DFT results

crystal & space group & system & method & lattice thermal conductivity in its best direction at 300 K by the Boltzmann equation in r2SCAN [W/(m K)] & mean lattice thermal conductivity with one isotope of each element at 300 K by the Boltzmann equation in r2SCAN [W/(m K)] & share of the heat-carrying phonons' scattering that is by four-phonon collisions at 300 K by the Boltzmann equation in r2SCAN [%] & free path beyond which half of the heat is carried at 300 K by the Boltzmann equation in r2SCAN [nm] & lattice thermal conductivity along a at 300 K by the Boltzmann equation in r2SCAN [W/(m K)] & lattice thermal conductivity along b at 300 K by the Boltzmann equation in r2SCAN [W/(m K)] \\
\hline
PtSnO4 & P2/m & temperature: 300 & r2SCAN meta-GGA & 76.19 & 37.28 & 4.0 & 81.6 & 27.12 & 76.19 \\